Calculated properties

[r2SCAN] Ni4Rh3Zn [I4/mmm]: distance between the nearest nickel and rhodium atoms = 2.56 Å, distance between the nearest rhodium and zinc atoms = 2.59 Å
[r2SCAN] Y3Mg3PdSi2 [P-62m] (remark: metallic, and in good metals electrons carry most of the heat): κ_e (Wiedemann–Franz, 300 K) = 17 W m-1 K-1, ratio of bulk modulus to shear modulus = 1.45, longitudinal sound velocity = 5.86 km/s, shear-wave speed c_s = 3.52 km/s, Debye-averaged speed of sound = 3.89 km/s, θ_Debye = 417 K, κ_ph,min = 0.93 W m-1 K-1
[HSE06] K2HoPuO6 [Fm-3m] (remark: 4f levels left out): theoretical electronic band gap = 3.1 eV
[r2SCAN+rVV10] BaYAgSe3 [P2_1/m]: elastic constant C11 = 57.9 GPa, elastic constant C12 = 31.9 GPa, elastic constant C13 = 32.5 GPa, elastic constant C22 = 100 GPa, elastic constant C23 = 30.7 GPa, elastic constant C33 = 86.9 GPa
[r2SCAN] Ni5Si3 [Cmmm]: unscreened free-electron (Drude) plasma energy = 5.38 eV, smallest principal Drude plasma energy ħω_p = 4.68 eV, lowest plasmon energy = 20.37 eV, solar energy absorption of an opaque layer = 44 %, T_lum (film thickness 10 nm) = 28 %, hyperbolic bandwidth = 0.00 eV
[r2SCAN] AgMn2S4 [P2/m]: shear modulus of elasticity = 18.5 GPa, Young's modulus E = 49.4 GPa, lateral contraction ratio ν = 0.34, density ρ = 4.28 g/cm^3, bulk modulus = 45.0 GPa, elastic anisotropy index Aᵁ = 4.9
[r2SCAN+U] nickel gallate (NiGa2O4) [Imma]: energy above the convex hull = 97 meV/atom, density ρ = 6.01 g/cm^3
[r2SCAN] triclinic copper tungstate [P-1]: elastic constant C45 = 5.6 GPa, elastic constant C46 = 0.9 GPa, elastic constant C56 = -2.5 GPa
[r2SCAN+rVV10] K2Tl3Cl5 [C2/m]: centroid of the occupied Cl 3p PDOS (E_VBM = 0) = -1.64 eV
[r2SCAN] FrLi3S2 [C2/m]: V_zz at the Fr nucleus = -19.8 ×10²¹ V/m², η_Q(Fr) = 0.08
[r2SCAN] L21 Co2VAl: heat of formation = -0.4 eV atom⁻¹
[r2SCAN] Pt5Ag6 [C2/m]: heat of formation = 0.0 eV atom⁻¹
[r2SCAN+rVV10] Ba6PdS5 [C2/m]: effective electron mass at 5° to the [10−1] direction = 1.2 mₑ, effective electron mass at 5° to the [101] direction = 1.5 mₑ, conduction-band effective mass along b = 2.2 mₑ
[r2SCAN+U] CoTiV4O12 [C2]: mean Bader charge on cobalt atoms = 1.47 e, mean Bader charge on titanium atoms = 2.43 e, mean Bader charge on vanadium atoms = 2.26 e, mean Bader charge on oxygen atoms = -1.08 e
[HSE06] AgAsO4 [C2/c]: theoretical direct band gap = 2.79 eV, theoretical E_g^SOC = 2.80 eV
[r2SCAN+rVV10] In3Bi [I4/mmm]: Drude plasma energy ħΩ_p = 8.10 eV, r.m.s. Fermi speed = 12.8 ×10⁵ m/s, ρ_0λ product = 10.1 ×10⁻¹⁶ Ω m², minimum unscreened plasma frequency = 7.45 eV, Drude plasma energy (maximum over directions) = 9.26 eV, best-axis ρλ = 8.02 ×10⁻¹⁶ Ω m²
[r2SCAN+U+rVV10] CH2CoO3 [R-3]: distance between the nearest hydrogen and oxygen atoms = 0.97 Å, distance between the nearest hydrogen and carbon atoms = 1.10 Å, distance between the nearest carbon and oxygen atoms = 1.25 Å, distance between the nearest cobalt and oxygen atoms = 2.03 Å
[r2SCAN] CaAu2Ga5 [C2/m]: 450 nm reflectance = 68 %, 550 nm reflectance = 68 %, 633 nm reflectance = 68 %, 650 nm reflectance = 68 %
[r2SCAN] La6In2Ga [P-62m]: logarithmic volume derivative of the magnetic moment = 0.79, bulk modulus = 40.7 GPa
[r2SCAN+rVV10] Li4BeI6 [Cc]: mean Bader charge on lithium atoms = 0.90 e, mean Bader charge on beryllium atoms = 1.62 e, mean Bader charge on iodine atoms = -0.87 e
[r2SCAN shifted to the HSE06 gap] barium azide (Ba(N3)2) [P2_1/m]: static index of refraction (electronic only) = 1.88, ε_inf = 3.52, real refractive index (589 nm) = 1.93, long-wavelength refractive-index anisotropy = 0.523, Δn at 589 nm = 0.578, Abbe value = 25
[r2SCAN] MgPtIn [P-62m]: resistivity × MFP, worst axis = 14.7 ×10⁻¹⁶ Ω m²
[r2SCAN] BaPt2Ge [Pmmn]: theoretical E_g^SOC = 0.00 eV
[r2SCAN] YNb2Fe9 [R-3m]: heat of formation = 0.0 eV atom⁻¹